## Mo dopant at the coincidence-site-lattice interface between Ru(0001) and two stacked graphene sheets, lowest-energy site, 1 solute per 0.82 nm², 13:16 surface-cell match, 13.9° rotation, graphene strained -1% and -1%
r²SCAN+rVV10 results
remark: an idealized interface, with no sites tried inside the graphene
Hirshfeld magnetic moment of the Mo solute: 0.00 μB